First-principles data

formula & space group & functional & result \\
\hline
CsInNpSe$_{3}$ & P2$_{1}$/m & r²SCAN+rVV10 & occupation n_5p per Cs atom 6.0; band center ε_5p − E$_{F}$ of occupied Cs states -9.20 eV; occupation n_5s per In atom 1.2; band center ε_5s − E$_{F}$ of occupied In states -5.13 eV; occupation n_5p per In atom 1.6; occupation n_6d per Np atom 2.1 \\
Ca4Au & Fdd2 & r2SCAN & density of states at the Fermi level 0.73 per eV per atom \\
Cs2AgCrCl6 & P-3m1 & r²SCAN+U+rVV10 & energy above the convex hull 15 meV/atom; ρ 3.83 g/cm3 \\
CsRbCu2F8 & I-4 & r²SCAN shifted to the HSE06 gap & direct optical absorption onset E$_{onset}$ at 1 μm⁻¹ 4.06 eV; calculated optical absorption onset relative to E$_{g}$ 0.13 eV; direct optical absorption onset E$_{onset}$ at 10 μm⁻¹ 4.82 eV; absorption coefficient at 589 nm from direct transitions 0.00 per μm; ideal solar cell efficiency for a 0.5 μm thick absorber with direct absorption only 0.0 % \\